First-principles data

* CdSiAsP (I2₁2₁2₁), arsenic-on-silicon antisite defect, in the growth regime where the defect forms most readily: r²SCAN with HSE06 band edges E_f(q = +1, E_F = E_VBM) 0.22 eV, E_f(q = 0, E_F = E_VBM) 1.45 eV, E_f(q = -1, E_F = E_VBM) 2.99 eV
* Cu₂InGaSe₄ (I4̄2m), (001) slab, terminated by a half-occupied layer of Cu, with 2 Se beneath, from the bulk band edges: DFT (r2SCAN) ionization potential 4.73 eV
* NZP-type SrZr₄(PO₄)₆, strontium vacancy: r²SCAN with HSE06 band edges (remark: further charges may be stable) E(-/2-) - E_VBM 1.86 eV, E_CBM - E(-/2-) 4.55 eV
* CaIn₂S₄ (Cccm), sulfur vacancy, Wyckoff position 8k (0.25, 0.25, 0.18), at the defect's most favourable chemical potential limit: r²SCAN with HSE06 band edges (remark: further charges may be stable) E_f(q = +2, E_F = E_VBM) -1.18 eV, E_f(q = +1, E_F = E_VBM) 0.30 eV, E_f(q = 0, E_F = E_VBM) 1.44 eV, E_f(q = -1, E_F = E_VBM) 3.95 eV, E_f(q = -2, E_F = E_VBM) 6.37 eV
* SrIn₂S₄ (Fddd), hole self-trapping: r²SCAN+rVV10 self-trapping energy 0.02 eV, level energy relative to the VBM (E − E_VBM) 0.75 eV, lattice distortion energy 0.73 eV
* Na₂LiBe₂F₇ (P4̄2₁m), (100) slab, F-terminated, with Na beneath: DFT (r2SCAN) energy of filled surface states above the top of the valence band 0.94 eV, direction-averaged surface stress (tensile positive) 0.4 N/m
* C12H10Mn2N4O10 (P21/c): r²SCAN+rVV10 E_exfol 38.4 meV/Å², exfoliation energy 61 meV/atom, monolayer ionization energy 4.54 eV, E_vac − E_CBM (monolayer) 2.99 eV
* ZnBe3O4 (I-42m), (110) surface, ending in O over 2 Be, from the bulk band edges: hybrid DFT (HSE06) conduction band minimum below the vacuum level 1.93 eV
* Bi4Ti3O12 (Pc), Bi vacancy, site 2a at 0.45 0.25 0.74, in the growth that favours it most: r²SCAN with HSE06 band edges formation energy ΔE_f with the Fermi level at the center of the bandgap 0.68 eV
* Hf7ZrO16 (I-4m2), (112) surface, ending in half a plane of O over half a plane of Hf, half a plane of O and 4 O: DFT (r2SCAN) computed E_gap at the surface 4.68 eV
* InPS₄ (I4̄), zinc at the indium position: r²SCAN with HSE06 band edges acceptor ionization energy (0/-) 0.75 eV, E_CBM - E(0/-) 2.75 eV
* monoclinic ZrO2 (P21/c), Sr on Zr's site: hybrid DFT (HSE06) (remark: the host may rearrange around Sr_Zr(+2); the host may rearrange around Sr_Zr(0)) E(2+/0) - E_VBM 0.35 eV, E_CBM - E(2+/0) 4.86 eV